Simulation summary

Compound & Space group & System & Functional & Remark & Result \\
\hline
Bi1 Sc1 Zr1 & I4/mmm, No. 139 & hafnium replacing zirconium, 1/10 substitution & r²SCAN & - & density of states within about 0.4 eV of the Fermi level 0.920 states/eV per atom \\
Ca2NbPt3Ge4 & P-4m2 & neutral H interstitial, 30-atom cell & r2SCAN+SOC & - & density of states within about 0.4 eV of the Fermi level 0.427 states/eV per atom \\
Al10 Co1 Cu1 W4 & P4/mmm, No. 123 & - & PBEsol+SOC & - & density of states within about 0.4 eV of the Fermi level 0.365 states/eV per atom; largest spin moment on one atom 1.225 μB; largest orbital moment on one atom, in size 0.060 μB \\
Ni3 Si2 Sr1 & P6_3/mmc, No. 194 & neutral strontium-site vacancy, 36 atoms per supercell & r²SCAN & - & density of states within about 0.4 eV of the Fermi level 0.471 states/eV per atom \\
BaAl2Sn2 & P4/nmm & neutral Ba vacancy, 30-atom cell & r2SCAN+SOC & - & density of states within about 0.4 eV of the Fermi level 0.311 states/eV per atom \\
N1 Ti1 V2 & P4/nmm, No. 129 & neutral vanadium-on-titanium antisite, 32 atoms per supercell & LDA & - & density of states within about 0.4 eV of the Fermi level 0.831 states/eV per atom \\
ordered Ba0.5Ca0.5 & R-3m, No. 166 & - & SG4 & - & density of states within about 0.4 eV of the Fermi level 1.502 states/eV per atom \\
Co2 Mn1 Sn1 & P4/mmm, No. 123 & neutral cobalt-on-tin antisite, 32 atoms per supercell & r2SCAN+rVV10 & - & density of states within about 0.4 eV of the Fermi level 0.702 states/eV per atom; spin polarisation near the Fermi level -15.56 %; net spin moment of the cell 45.83 μB; largest spin moment on one atom 3.518 μB \\
Sc6BSe5 & C2/m & neutral Se vacancy (site 1 of 3), 36-atom cell & r2SCAN+D3(BJ)-ATM & - & density of states within about 0.4 eV of the Fermi level 0.442 states/eV per atom \\
D019 Fe3Ga & - & scandium replacing gallium, 1/6 substitution & MS-B86bl & - & density of states within about 0.4 eV of the Fermi level 0.643 states/eV per atom; spin polarisation near the Fermi level -39.79 %; net spin moment of the cell 42.79 μB; largest spin moment on one atom 2.458 μB \\
Ba3Ga2Si4 & C2/m & Cu substituting for Ga, 1 in 6 & r²SCAN & - & density of states within about 0.4 eV of the Fermi level 0.388 states/eV per atom \\
Si2 Ti1 & P2_1/m, No. 11 & - & LDA & - & density of states within about 0.4 eV of the Fermi level 0.287 states/eV per atom \\
Ga2B5N6P & R3m & - & r²SCAN & - & density of states within about 0.4 eV of the Fermi level 0.032 states/eV per atom \\
O2 Sb3 Sr6 & I4/mmm, No. 139 & - & HISS & - & density of states within about 0.4 eV of the Fermi level 0.510 states/eV per atom \\
Fe3Co2PtNi6 & Pmm2 & - & BEEF-vdW & - & density of states within about 0.4 eV of the Fermi level 0.790 states/eV per atom; spin polarisation near the Fermi level -55.83 %; largest spin moment on one atom 2.857 μB \\
Hf3TaMn4 & P4/mmm & Bi substituting for Ta, 1 in 4 & r²SCAN & doubtful: two programs disagree under PBEsol & density of states within about 0.4 eV of the Fermi level 0.805 states/eV per atom; net spin moment of the cell 10.47 μB \\
C1 Zn1 & P6_3/mmc, No. 194 & gallium replacing zinc, 6.25% Ga doping & r2SCAN+D3(BJ) & - & density of states within about 0.4 eV of the Fermi level 0.132 states/eV per atom \\
Ag4 Al5 Ni1 & Pm, No. 6 & neutral aluminum-site vacancy (site 4 of 5), 40 atoms per supercell & r²SCAN & - & density of states within about 0.4 eV of the Fermi level 0.285 states/eV per atom \\
MoWPt4 & P6/mmm & - & PBEsol & - & density of states within about 0.4 eV of the Fermi level 0.763 states/eV per atom; energy of mixing from MoPt2 and WPt2 in the P6/mmm structure -2.266 meV/atom \\
As2 Te5 & C2/m, No. 12 & neutral tellurium self-interstitial, 35 atoms per supercell & r2SCAN+D3(BJ) & - & density of states within about 0.4 eV of the Fermi level 0.263 states/eV per atom \\
C2 Te1 Y4 & P2_1/m, No. 11 & neutral carbon-site vacancy, 28 atoms per supercell & PBEsol & - & density of states within about 0.4 eV of the Fermi level 0.612 states/eV per atom \\
MoPt2Si3 & Pmc21 & - & optPBE-vdW & - & density of states within about 0.4 eV of the Fermi level 0.217 states/eV per atom \\
Te5 V1 & - & bromine replacing tellurium (6-fold site) in a sheet, 1/30 substitution & LDA & - & density of states within about 0.4 eV of the Fermi level 0.448 states/eV per atom; spin polarisation near the Fermi level 49.85 %; net spin moment of the cell 6.198 μB; largest spin moment on one atom 1.623 μB \\
Cu3Au-type Pt3In & - & germanium replacing indium, 1/8 substitution & r²SCAN & - & density of states within about 0.4 eV of the Fermi level 0.638 states/eV per atom \\